First-principles data

| crystal | system | theory | remark | result |
|---|---|---|---|---|
| w-AlN | defect pair of substitutional Y on the Al site and substitutional O on the N site, charge 0, spin 1/2, about C1 symmetry, nucleus: Al with 3 N at 1.90 to 1.92 Å and 1 O at 2.01 Å, with the most spin | HSE | this charge is never the stable one; the isotropic part lacks core polarization | smallest-magnitude principal value of the ²⁷Al hyperfine tensor 204 MHz; principal ²⁷Al hyperfine coupling of second-largest magnitude 205 MHz; largest-magnitude principal component of A(²⁷Al) 266 MHz |
| InMe3 adsorbed on GaAs(110), with one OH on each top Ga and one H on each top As | coverage 0.74 per nm², reacted: split into InC2H8O (with H2O from the surface, unbound) and CH3 (on Ga), 1 In-C bond opened | rev-vdW-DF2//r²SCAN+rVV10 | not checked against measurements; the surface is metastable, as it has a lower form; other products may be lower | energy change on reactive adsorption of the gas-phase molecule (negative if exothermic) -1.67 eV |
| reaction Rh(cod)(Cp)* → Rh(cyclo[CCHCHCHCH])(cod)* + H* on Rh(211) precovered with 7.9 O per nm² | 1.78 nm² cell, cod: 1,5-cyclooctadiene | optB88-vdW//rev-vdW-DF2 | the same calculation in rev-vdW-DF2 missed its lab check on clean surfaces' barriers; the surface itself rearranges; the layer rearranges into a higher form than its reference, and a lower one may exist | apparent activation energy relative to the gas-phase reactant -0.02 eV; ΔΔE_TS (covered − clean, each vs. gas phase) 2.43 eV |
| hydroxylated hexagonal La2O3(0001), with 10.0 OH per nm² | N atom (in C6H18N3Ta; bonded to 2 C and Ta; N-C 1.44 Å, N-Ta 2.08 Å; one of 2 alike) of the adsorbed product of the step O-H* + O-Ta(NMe2)4* → (O)2Ta(NMe2)3* + HNMe2 (earlier: Ta(NMe2)5 binds at O-H and loses NMe2 as HNMe2), coverage 0.83 per nm² | r²SCAN ΔSCF on r²SCAN+rVV10 geometries | not checked against measurements; one of several forms of this termination; the surface is metastable, as it has a lower form; the product may have lower forms; a little less sure, as it converged slowly | shift of the N 1s binding energy relative to N bonded to 2 C and Ta in gaseous Ta(NMe2)5, mean over 5 alike atoms -2.13 eV; screening part of the nitrogen 1s chemical shift, ref. N bound to 2 C and Ta in gaseous PDMAT, averaged over 5 such atoms -0.75 eV |